compound; symmetry; case; functional; remark; result
cubic ruthenium monosilicide (RuSi); Pm3̄m; mode I cleavage on (111), fracture surfaces ending in Ru and Si layers respectively, originally 0.84 Å apart; r²SCAN+rVV10 on r²SCAN geometries; not checked against measurements; "relaxed W_sep (1×1 cell, total for the two surfaces) 4.87 J/m2; rigid decohesion energy (sum over both surfaces, no relaxation) 5.45 J/m2; maximum traction under rigid separation (estimated at the r2SCAN peak-traction opening) 33.4 GPa"
cubic niobium metal (Nb); Im3̄m; mode I cleavage on (110), bulk interplanar distance at the cut d = 2.34 Å; DFT-r2SCAN; not checked against measurements; "relaxed W_sep (1×1 cell, total for the two surfaces) 4.43 J/m2; rigid decohesion energy (sum over both surfaces, no relaxation) 4.53 J/m2; ideal cleavage strength (rigid separation) 25.4 GPa; opening displacement at peak traction 0.8 Å; unrelaxed cleavage energy per broken bond 0.55 eV"
hexagonal ruthenium metal (Ru); P6₃/mmc; (0001) cleavage with S replacing Ru atoms at the fracture plane, S coverage 3.95 atoms nm⁻² or 1 per 4 primitive 1×1 cells, no net cell charge, cleavage through a 2.13 Å interlayer gap; DFT-r2SCAN; not checked against measurements; Griffith work of fracture after relaxation (both fracture surfaces together) 4.20 J/m2
cubic copper (Cu); Fm3̄m; (111) cleavage with Pb replacing Cu atoms at the fracture plane, Pb coverage 4.52 atoms nm⁻² or 1 per 4 primitive 1×1 cells, no net cell charge, cleavage through a 2.06 Å interlayer gap; DFT-r2SCAN; not checked against measurements; Griffith work of fracture after relaxation (both fracture surfaces together) 1.261 J/m2
tetragonal titania (TiO₂); P4₂/mnm; mode I cleavage on (110), structure type: rutile, bulk interlayer distance at the cut: 0.71 Å, termination: O on each side; PBEsol on rescaled r²SCAN geometries; "not checked against measurements; may depend on the slab's thickness"; relaxed W_sep (1×1 cell, total for the two surfaces) 1.389 J/m2
cubic aluminum (Al); Fm3̄m; (111) cleavage with S replacing Al atoms at the fracture plane, S coverage 3.63 atoms nm⁻² or 1 per 4 primitive 1×1 cells, no net cell charge, cleavage through a 2.30 Å interlayer gap; DFT-r2SCAN; not checked against measurements; Griffith work of fracture after relaxation (both fracture surfaces together) 0.889 J/m2
MgAl2O4; Fd-3m; cleavage on the (100) plane, spinel structure, a corrugated cut whose sides interlock by 0.22 Å, with O outermost on both sides; r²SCAN+rVV10 on r²SCAN geometries; "not checked against measurements; the slab may have begun to change phase, so it may depend on the thickness"; relaxed W_sep (1×1 cell, total for the two surfaces) 4.66 J/m2
cubic rhodium aluminide (RhAl); Pm3̄m; mode I cleavage on (111), fracture surfaces ending in Al and Rh layers respectively, originally 0.86 Å apart; RPBE on rescaled r²SCAN geometries; not checked against measurements; "relaxed W_sep (1×1 cell, total for the two surfaces) 4.04 J/m2; rigid decohesion energy (sum over both surfaces, no relaxation) 4.34 J/m2; maximum traction under rigid separation (estimated at the r2SCAN peak-traction opening) 25.6 GPa"
cubic magnesia (MgO); Fm3̄m; mode I cleavage on (100), interlayer spacing 2.10 Å at the cut, mixed Mg/O termination on both faces; HSE06 on r²SCAN geometries; not checked against measurements; relaxed W_sep (1×1 cell, total for the two surfaces) 1.974 J/m2
C; Fd-3m; cleavage on the (110) plane, with a stepped cut in a cell of 2.52 × 7.12 Å; HSE06 on r²SCAN geometries; not checked against measurements; ideal work of separation to form two relaxed surfaces in the most favorable configuration found with r2SCAN 10.86 J/m2
hexagonal cobalt (Co); P6₃/mmc; (0001) cleavage with V replacing Co atoms at the fracture plane, V coverage 4.78 atoms nm⁻² or 1 per 4 primitive 1×1 cells, no net cell charge, cleavage through a 1.98 Å interlayer gap; DFT-PBEsol; not checked against measurements; Griffith work of fracture after relaxation (both fracture surfaces together) 5.24 J/m2
cubic molybdenum (Mo); Im3̄m; mode I cleavage on (100), bulk interplanar distance at the cut d = 1.58 Å; DFT-r2SCAN; "not checked against measurements; r2SCAN probably overstates the clean faces' magnetism"; "relaxed W_sep (1×1 cell, total for the two surfaces) 7.01 J/m2; rigid decohesion energy (sum over both surfaces, no relaxation) 7.61 J/m2; ideal cleavage strength (rigid separation) 43.5 GPa; opening displacement at peak traction 0.68 Å; unrelaxed cleavage energy per broken bond 0.79 eV"
CoSi2; Fm-3m; cleavage on the (311) plane, fluorite-type structure, cut between atomic planes 0.40 Å apart, with Co outermost on one side and Si on the other; PBEsol on rescaled r²SCAN geometries; "not checked against measurements; may be of another magnetic state"; "relaxed W_sep (1×1 cell, total for the two surfaces) 4.32 J/m2; rigid decohesion energy (sum over both surfaces, no relaxation) 4.94 J/m2; maximum traction under rigid separation (estimated at the r2SCAN peak-traction opening) 30.6 GPa"
cubic hafnium mononitride (HfN); Fm3̄m; mode I cleavage on (110), interlayer spacing 1.60 Å at the cut, mixed Hf/N termination on both faces; DFT-r2SCAN; "not checked against measurements; r2SCAN probably overstates the clean faces' magnetism"; "relaxed W_sep (1×1 cell, total for the two surfaces) 5.50 J/m2; rigid decohesion energy (sum over both surfaces, no relaxation) 6.00 J/m2; ideal cleavage strength (rigid separation) 43.9 GPa; opening displacement at peak traction 0.55 Å; unrelaxed cleavage energy per broken bond 1.35 eV"
cubic titanium monocarbide (TiC); Fm3̄m; mode I cleavage on (110), interlayer spacing 1.53 Å at the cut, mixed Ti/C termination on both faces; r²SCAN+rVV10 on r²SCAN geometries; not checked against measurements; "relaxed W_sep (1×1 cell, total for the two surfaces) 8.41 J/m2; rigid decohesion energy (sum over both surfaces, no relaxation) 9.07 J/m2; maximum traction under rigid separation (estimated at the r2SCAN peak-traction opening) 55.7 GPa"
cubic zirconium monocarbide (ZrC); Fm3̄m; mode I cleavage on (110), interlayer spacing 1.67 Å at the cut, mixed Zr/C termination on both faces; r²SCAN+rVV10 on r²SCAN geometries; not checked against measurements; "relaxed W_sep (1×1 cell, total for the two surfaces) 7.47 J/m2; rigid decohesion energy (sum over both surfaces, no relaxation) 8.08 J/m2; maximum traction under rigid separation (estimated at the r2SCAN peak-traction opening) 46.5 GPa"
cubic IrAl; Pm3̄m; mode I cleavage on (100), fracture surfaces ending in Al and Ir layers respectively, originally 1.50 Å apart; RPBE on rescaled r²SCAN geometries; not checked against measurements; "relaxed W_sep (1×1 cell, total for the two surfaces) 5.54 J/m2; rigid decohesion energy (sum over both surfaces, no relaxation) 5.98 J/m2; maximum traction under rigid separation (estimated at the r2SCAN peak-traction opening) 32.3 GPa"
C54 TiSi2(001) / about 10 Å of melt-quenched TiN / C54 TiSi2(001) junction; -; the lowest in energy of 3 small samples, listed from the bottom up, close-packed rows parallel, with a the shortest axis and c the longest; RPBE; "the same calculation in r2SCAN missed its lab check; a learned potential made the glass; the parted faces rebuild"; relaxed work of separation at the weakest unrelaxed cut 1.57 J/m2
hexagonal tantalum mononitride (TaN); P6̄m2; mode I cleavage on (112̄0), structure type WC, layer spacing d = 1.47 Å at the cleavage plane, two Ta–N-terminated surfaces; r²SCAN+rVV10 on r²SCAN geometries; "not checked against measurements; r2SCAN probably overstates the clean faces' magnetism"; "relaxed W_sep (1×1 cell, total for the two surfaces) 7.53 J/m2; rigid decohesion energy (sum over both surfaces, no relaxation) 8.67 J/m2; maximum traction under rigid separation (estimated at the r2SCAN peak-traction opening) 69.8 GPa"
cubic elemental silver (Ag); Fm3̄m; (111) cleavage with Cu replacing Ag atoms at the fracture plane, Cu coverage 3.42 atoms nm⁻² or 1 per 4 primitive 1×1 cells, no net cell charge, cleavage through a 2.37 Å interlayer gap; PBEsol on rescaled r²SCAN geometries; not checked against measurements; Griffith work of fracture after relaxation (both fracture surfaces together) 2.14 J/m2
cubic rhodium metal (Rh); Fm3̄m; (111) cleavage with Li replacing Rh atoms at the fracture plane, Li coverage 4.0 atoms nm⁻² or 1 per 4 primitive 1×1 cells, no net cell charge, cleavage through a 2.19 Å interlayer gap; RPBE on rescaled r²SCAN geometries; "not checked against measurements; may be of another magnetic state"; Griffith work of fracture after relaxation (both fracture surfaces together) 3.46 J/m2
Si; Fd-3m; cleavage on the (100) plane, cut between atomic planes 1.36 Å apart; PBEsol on rescaled r²SCAN geometries; "not checked against measurements; may be of another magnetic state"; "relaxed W_sep (1×1 cell, total for the two surfaces) 4.37 J/m2; rigid decohesion energy (sum over both surfaces, no relaxation) 4.59 J/m2; maximum traction under rigid separation (estimated at the r2SCAN peak-traction opening) 30.4 GPa"
cubic scandium trialuminide (Al₃Sc); Pm3̄m; mode I cleavage on (100), L12 structure, cut between atomic planes 2.04 Å apart, with Al and Sc outermost on one side and Al on the other; r²SCAN+rVV10 on r²SCAN geometries; not checked against measurements; "relaxed W_sep (1×1 cell, total for the two surfaces) 3.20 J/m2; rigid decohesion energy (sum over both surfaces, no relaxation) 3.23 J/m2; maximum traction under rigid separation (estimated at the r2SCAN peak-traction opening) 22.1 GPa"
hexagonal beryllium (Be); P6₃/mmc; mode I cleavage on (101̄0), bulk interplanar distance at the cut d = 1.31 Å; PBEsol on rescaled r²SCAN geometries; not checked against measurements; "relaxed W_sep (1×1 cell, total for the two surfaces) 4.19 J/m2; rigid decohesion energy (sum over both surfaces, no relaxation) 4.33 J/m2; maximum traction under rigid separation (estimated at the r2SCAN peak-traction opening) 34.0 GPa"